According to r2SCAN+rVV10, the reaction C2H5* + H* → C2H6(g) (recombinative desorption) at two bonded surface atoms (In-C2H5 and Sb-H) on otherwise clean InSb(110) surface (surface cell area 1.80 nm²) has a d(C–H) at the TS (bond formed) of 1.68 Å, a transition-state interatomic distance of the In–C bond broken in the reaction of 2.37 Å, a transition-state interatomic distance of the Sb–H bond broken in the reaction of 2.02 Å and a lower bound on the imaginary frequency of the transition state of 1113 cm-1. According to r2SCAN+rVV10, the reaction OMe* → H2C=O* + H* (ligand's decomposition on a metal; following MeOH → OMe* + H) on Ir(111) clean surface (surface cell area 1.02 nm²) has a transition-state interatomic distance of the C–H bond broken in the reaction of 1.68 Å and a lower bound on the imaginary frequency of the transition state of 415 cm-1.